Calculated properties

Q: What does PBE0-D3(BJ)/SMD//B3LYP-D4 with no outer waters and a literature proton hydration energy give for the loss of H⁺ from the neutral complex [InCl3(H2O)3] to give [InCl3(OH)(H2O)2]⁻ in water (remark: the same calculation in ωB97M-V/SMD missed its lab check; the method's mean absolute error on like measurements is 4.1 log units)?
A: The ionisation constant pKa at 25 °C is 7.7.

Task: estimate the LC-ωPBE-D3(BJ)/SMD//B3LYP-D4 with no outer waters and a literature proton hydration energy result for the acid dissociation [Hf(C4H3O6)(OH)(H2O)3] ⇌ [Hf(C4H3O6)(OH)2(H2O)]⁻ + H2O + H⁺ in aqueous solution (ligand, in any protonation state: L-tartrate) (remark: the same calculation in ωB97M-V/SMD missed its lab check; the method's mean absolute error on like measurements is 4.1 log units).
Answer: ionisation constant pKa at 25 °C 1.8

Task: estimate the PBE0-D3(BJ)/SMD//B3LYP-D4 with 12 explicit outer waters result for the aqueous equilibrium [In(C6H5N3)(H2O)5]³⁺ ⇌ [In(C6H4N3)(H2O)5]²⁺ + H⁺ (ligand, in any protonation state: benzotriazole) (remark: the same calculation in ωB97M-V/SMD missed its lab check; the method's mean absolute error on like measurements is 2.2 log units).
Answer: ionisation constant pKa at 25 °C 4.3

Task: estimate the PBE0-D3(BJ)/SMD//B3LYP-D4 with 12 explicit outer waters result for the aqueous equilibrium [La(H2PO4)(H2O)8]²⁺ ⇌ [La(HPO4)(H2O)7]⁺ + H2O + H⁺ (ligand, in any protonation state: phosphate) (remark: the same calculation in ωB97M-V/SMD missed its lab check; the method's mean absolute error on like measurements is 2.2 log units).
Answer: ionisation constant pKa at 25 °C 1.2

Q: What does PBE0-D3(BJ)/SMD//B3LYP-D4 with no outer waters and a literature proton hydration energy give for the aqueous equilibrium C3H7NO2 ⇌ C3H6NO2⁻ + H⁺ (ligand, in any protonation state: β-alaninate) (remark: the same calculation in ωB97M-V/SMD missed its lab check; the method's mean absolute error on like measurements is 3.8 log units)?
A: The ionisation constant pKa at 25 °C is 13.6.

Task: estimate the ωB97M-V/SMD//B3LYP-D4 with 12 explicit outer waters plus a DLPNO-CCSD(T) correction found without them result for the aqueous equilibrium C6H16NO3⁺ ⇌ C6H15NO3 + H⁺ (ligand, in any protonation state: triethanolamine) (remark: the method's mean absolute error on like measurements is 1.0 log units).
Answer: ionisation constant pKa at 25 °C 11.4

Q: What does r2SCAN-D4/SMD//B3LYP-D4 with 12 explicit outer waters give for [Ge(C2O4)(OH)3(H2O)]⁻ = [Ge(C2O4)(OH)4]²⁻ + H⁺ (aqueous) (ligand, in any protonation state: oxalate) (remark: the same calculation in ωB97M-V/SMD missed its lab check; the method's mean absolute error on like measurements is 2.6 log units)?
A: The ionisation constant pKa at 25 °C is 5.4.

Q: What does r2SCAN-D4/SMD//B3LYP-D4 with 12 explicit outer waters give for the loss of H⁺ from the neutral complex [Ta(C2O4)(OH)3(H2O)] to give [Ta(C2O4)(OH)4]⁻ in water (ligand, in any protonation state: oxalate) (remark: the same calculation in ωB97M-V/SMD missed its lab check; the method's mean absolute error on like measurements is 2.6 log units)?
A: The ionisation constant pKa at 25 °C is -1.2.

Task: estimate the LC-ωPBE-D3(BJ)/SMD//B3LYP-D4 with no outer waters and a literature proton hydration energy result for the loss of H⁺ from the neutral complex [Pd(OH)4(H2O)2] to give [Pd(OH)5(H2O)]⁻ in water (remark: the same calculation in ωB97M-V/SMD missed its lab check; the method's mean absolute error on like measurements is 4.1 log units).
Answer: ionisation constant pKa at 25 °C 7.5

Task: estimate the LC-ωPBE-D3(BJ)/SMD//B3LYP-D4 with no outer waters and a literature proton hydration energy result for the dissociation of aqueous [Ru(HO2)(H2O)5]²⁺ into [Ru(HO2)(OH)(H2O)4]⁺ and H⁺ (ligand, in any protonation state: peroxide) (remark: the same calculation in ωB97M-V/SMD missed its lab check; the method's mean absolute error on like measurements is 4.1 log units).
Answer: ionisation constant pKa at 25 °C 2.4

Q: What does ωB97M-V/SMD//B3LYP-D4 with no outer waters and a literature proton hydration energy give for the aqueous-phase deprotonation [In(C2H3N3)(H2O)5]³⁺ → [In(C2H3N3)(OH)(H2O)4]²⁺ + H⁺ (ligand, in any protonation state: 1,2,4-triazole) (remark: this method missed its lab check; the method's mean absolute error on like measurements is 4.1 log units)?
A: The ionisation constant pKa at 25 °C is -1.8 and the ΔrG° at 25 °C is -10.5 kJ mol⁻¹.

Task: estimate the r2SCAN-D4/SMD//B3LYP-D4 with no outer waters and a literature proton hydration energy result for the aqueous equilibrium [SiO(OH)3]⁻ ⇌ [SiO2(OH)2]²⁻ + H⁺ (remark: the same calculation in ωB97M-V/SMD missed its lab check; the method's mean absolute error on like measurements is 4.0 log units).
Answer: ionisation constant pKa at 25 °C 23.9

Task: estimate the r2SCAN-D4/SMD//B3LYP-D4 with no outer waters and a literature proton hydration energy result for the aqueous equilibrium [Se(OH)3]⁺ ⇌ [SeO(OH)2] + H⁺ (remark: the same calculation in ωB97M-V/SMD missed its lab check; the method's mean absolute error on like measurements is 4.0 log units).
Answer: ionisation constant pKa at 25 °C -8.4

Q: What does ωB97M-V/SMD//B3LYP-D4 with 12 explicit outer waters give for [Co(C2H5O7P2)(H2O)4]⁻ = [Co(C2H4O7P2)(H2O)4]²⁻ + H⁺ (aqueous) (ligand, in any protonation state: 1-hydroxyethane-1,1-diphosphonate) (remark: this method missed its lab check; the method's mean absolute error on like measurements is 1.6 log units)?
A: The ionisation constant pKa at 25 °C is 6.2 and the ΔrG° at 25 °C is 35.4 kJ mol⁻¹.

Task: estimate the PBE0-D3(BJ)/SMD//B3LYP-D4 with 12 explicit outer waters result for the aqueous equilibrium [Co(C2H3N3)(H2O)5]³⁺ ⇌ [Co(C2H3N3)(OH)(H2O)4]²⁺ + H⁺ (ligand, in any protonation state: 1,2,4-triazole) (remark: the same calculation in ωB97M-V/SMD missed its lab check; the method's mean absolute error on like measurements is 2.2 log units).
Answer: ionisation constant pKa at 25 °C 1.7

Task: estimate the PBE0-D3(BJ)/SMD//B3LYP-D4 with 12 explicit outer waters result for [Fe(OH)3(H2O)]⁻ = [Fe(OH)4]²⁻ + H⁺ (aqueous) (remark: the same calculation in ωB97M-V/SMD missed its lab check; the method's mean absolute error on like measurements is 2.2 log units).
Answer: ionisation constant pKa at 25 °C 12.3